| Formula | Space group | System | Method | Remark | Result | measured |
|---|---|---|---|---|---|---|
| monoclinic Y₃Al₃In₂N₈ | P2/m, No. 10 | - | PBEsol | - | volume per atom 12 Å³ per atom | - |
| BiF3 | P63/mmc | - | PBEsol | - | onset of the high-absorption region (α ≥ 10/μm) 5.238 eV; reflectance R at λ = 589 nm 12.30 %; refractive index at 589 nm 2.080; optical constant k at λ = 589 nm 0.000; refractive index at 193 nm 2.608; optical constant k at λ = 193 nm 1.474 | BiF3 (phase not stated): refractive index = 1.74 (at 589 nm) |
| tetragonal Sr₂TiRuO₆ | I4/mmm, No. 139 | - | HSE06 | - | electronic density of states near the Fermi level (within about 0.4 eV) 0.177 states/eV per atom; DOS spin polarization near E_F -100 %; max. atomic spin moment m_s 1.302 μB | - |
| trigonal SnZn₅Te₆ | P3m1, No. 156 | - | SevenNet-l3i5 (machine-learned potential) | - | lowest q = 0 optical phonon frequency ν_opt (minus sign if imaginary) 10.14 cm^-1 | - |
| tetragonal Mg₂ZnO₃ | I4/mmm, No. 139 | +0.5% biaxial strain in the (100) plane | PBEsol | - | lattice parameter c 12.74 Å; mass density 4.694 g cm⁻³; average distance from each atom to its closest neighbor 2.114 Å; distance from magnesium to the closest atom in its first coordination shell 2.109 Å; first-shell Mg bond distance (max.) 2.121 Å; strain perpendicular to the (100) plane -0.286 % | - |
| tetragonal VZnCd₂ | P4/mmm, No. 123 | - | r2SCAN | - | reflectance R at λ = 589 nm 42.03 %; refractive index at 589 nm 3.228; optical constant k at λ = 589 nm 2.097; refractive index at 193 nm 0.637; optical constant k at λ = 193 nm 2.435 | - |
| Li5MnPt6 | Immm | spins alternating (001) planes | HSE06 | - | calculated band gap E_g 0.0 eV | - |
| C10H24P2O4 | C2/m | -1% uniaxial strain along [001] | rVV10 | doubtful | hole conductivity effective mass (directional harmonic mean) 3.115 m_0 | - |
| tetragonal La₂Ir₄GaSn₃ | P4̄m2, No. 115 | - | SevenNet-0 (machine-learned potential) | - | lowest q = 0 optical phonon frequency ν_opt (minus sign if imaginary) 24.45 cm^-1 | - |
| Ga4AlP5 | I-4m2 | at 1.5 GPa | r2SCAN | - | volume per atom 20 Å³ per atom | - |
| monoclinic HfTa₂W₈ | C2/m, No. 12 | - | HSE06 | - | volume per atom 17 Å³ per atom | - |
| monoclinic NiTi₂Te₄ | C2/m, No. 12 | - | PET-OMat-S (machine-learned potential) | without LO-TO splitting | highest optical phonon frequency at Γ 248 cm^-1 | - |
| C4H5N3O2 | P1 | +1% uniaxial strain along [010] | HSE06+BSE | - | binding energy E_b of the lowest-energy direct exciton 2.693 eV; lowest dipole-allowed exciton energy 2.246 eV | - |
| rhombohedral W₄Mo₃ | R3̄m, No. 166 | - | LDA | - | calculated band gap E_g 0.0 eV | - |
| tetragonal TaNbCo₄Mo₂ | P4̄m2, No. 115 | +1.5% biaxial strain in the (001) plane, other dimensions held | OFR2 | - | calculated band gap E_g 0.0 eV | - |
| cubic Gd₃SnC | Pm3̄m, No. 221 | - | PBEsol | - | total magnetic moment per atom 4.3 Bohr magnetons per atom | - |